Calculated properties

1. BaMo6Te8 [R-3], V_Mo^× defect, 30-atom cell: HSE06 (remark: doubtful: the average over energy may be far from the value at the Fermi level itself, and can even change the other way) N(E) within ~0.4 eV of E_F 0.272 states/eV per atom
2. Ti2As [P31m], neutral As vacancy (site 2 of 2), 54-atom cell: r2SCAN average outward relaxation of the first-neighbor shell around the defect -0.090 Å, greatest distance moved by any host atom 0.444 Å
3. Sc3C2Sb [P63/mmc], Nb substituting for Sc (3-fold site), 1 in 18: r2SCAN a 3.368 Å, lattice constant c 20.03 Å, average bond length at the dopant site (3 nearest neighbors) 2.060 Å, change in cell volume per atom -1.291 %
4. MoN [P3m1], S substituting for N, 1 in 18: r²SCAN+D3(BJ) N(E) within ~0.4 eV of E_F 0.522 states/eV per atom